DFT results

With rVV10, we obtain for half-Heusler TiNiGe (F-43m) (remark: doubtful: it includes the strain energy of another functional's geometry) an enthalpy of formation of -0.59 eV per atom.
Calculations on orthorhombic Sn₄Mn₄Y₂La (Immm) with HSE06 hybrid DFT yield a magnetic moment of 1.50 μB per atom.
Calculations on gallium-site nickel in orthorhombic Ga₂SiO₅ (Cmcm) (25% Ni-doped) with GGA-PBEsol yield a calculated widest band gap in the vicinity of the Fermi level of 0.901 eV and a calculated E_gap (HOMO-LUMO) of 0.154 eV.
With SevenNet-l3i5 (machine-learned potential), we obtain for tetragonal ZnNaAsO₄ (I-4) a G_Hill of 16.54 GPa, a Hill Young's modulus E_H of 43.23 GPa, an elastic tensor component C11 of 66.10 GPa, an elastic tensor component C12 of 30.78 GPa, an elastic tensor component C13 of 31.84 GPa and an elastic tensor component C33 of 35.46 GPa.
With HISS, we obtain for the (100) surface of SrCo2N2 (I4/mcm) (12.0 Å film) (remark: doubtful: it includes the strain energy of another functional's geometry) a γ_surf of 1.59 J m⁻².
With r2SCAN+D3(BJ), we obtain for arsenic-site tin in rhombohedral AgRb₅As₂ (R-3m) (substitution level 1/8) a substitutional energy of 1.51 eV.
With AM05, we obtain for Au4InSn2 (Pbam) (remark: doubtful) a density of states within about 0.4 eV of the Fermi energy of 0.311 states/eV per atom.
Calculations on a cubic AgPdSr₂(110) slab (Fm-3m) (d_slab = 13.2 Å) with PET-MAD-S 1.6 (machine-learned potential) yield a γ_surf of 0.60 J m⁻².
With MS1, we obtain for a neutral niobium vacancy in monoclinic Nb₂Zr₃Hf₃N₈ (C2/m) (periodic cell with 48 atoms) a density of states within about 0.4 eV of the Fermi energy of 0.273 states/eV per atom.
Calculations on orthorhombic Sn₂ZnBa (Cmcm) with r2SCAN+SOC yield a density of states within about 0.2 eV of the Fermi energy of 0.274 states/eV per atom.
Calculations on phosphorus-site molybdenum (site 2 of 2) in monoclinic CaP₂N₄ (Cc) (substitution level 1/8) with DFT-LDA (remark: doubtful: it includes the strain energy of another functional's geometry) yield a substitutional energy of 2.93 eV.
Calculations on a freestanding sheet of monoclinic ZrHf₂Se₄Te₂ (Cm) (layer count 2) with HSE06+D3 yield a cleavage energy of 0.26 J m⁻².
With GGA-PBEsol, we obtain for sulfur-site bromine in a sheet of TaS₂ (substitution level 1/24) an E_vac − E_F of 5.24 eV.
With HSE12, we obtain for an orthorhombic CoTa₅(010) slab (Cmmm) (d_slab = 13.3 Å) (remark: doubtful: it includes the strain energy of another functional's geometry) a γ_surf of 2.83 J m⁻².
Calculations on orthorhombic Sc₂SSe₂ (Immm) with r2SCAN meta-GGA yield a unit-cell edge length a of 3.733 Å, a unit-cell parameter b of 5.397 Å and a lattice parameter c of 11.51 Å.
Calculations on the (001) surface of CaGeO3 (C2/c) (8.0 Å film) with r2SCAN meta-GGA yield a valence band maximum below the vacuum level of 5.96 eV.
Calculations on a tetragonal Cu₂RhMg₃(110) slab (P4/mmm) (d_slab = 8.9 Å) with r2SCAN+SOC yield a γ_surf of 1.35 J m⁻².
With HSE06 hybrid DFT, we obtain for the (10-11) surface of YAlSi2 (P-3m1) (6.7 Å film) a calculated E_gap of 0.00 eV.
With DFT-LDA, we obtain for a neutral Ga vacancy in MgRh2Ga4 (P42/mnm) (28-atom cell) a density of states within about 0.4 eV of the Fermi energy of 0.392 states/eV per atom.
With r2SCAN meta-GGA, we obtain for Hf substituting for Pu in PuRu2Si2 (I4/mmm) (1 in 5) a density of states within about 0.4 eV of the Fermi energy of 0.716 states/eV per atom, a spin polarisation of the electronic states near the Fermi level of 31.87 %, a total spin moment m_s of the cell of 21.49 μ_B and a largest local spin magnetic moment μ_spin of 4.891 μ_B.
Calculations on tetragonal AlInSrS₄ (P4/nbm) with HSE06 hybrid DFT yield an enthalpy of formation of -1.42 eV per atom.
With r2SCAN+rVV10+SOC, we obtain for magnesium-site indium (next to 8 Pt and 4 Zn) in monoclinic ordered Mg₀.₇₅Zn₀.₂₅Pt (C2/m) (substitution level 1/12) (remark: doubtful: it includes the strain energy of another functional's geometry) a substitutional energy of 0.72 eV.
Calculations on the (10-10) surface of β-Nb2C (P-31m) (15.6 Å film) with HSE06 hybrid DFT (remark: doubtful: it includes the strain energy of another functional's geometry) yield a γ_surf of 3.19 J m⁻².
Calculations on Cd substituting for In (next to 4 Sb) in In3NSb2 (I-4m2) (1 in 15) with HSE06 hybrid DFT yield a density of states within about 0.4 eV of the Fermi energy of 0.200 states/eV per atom.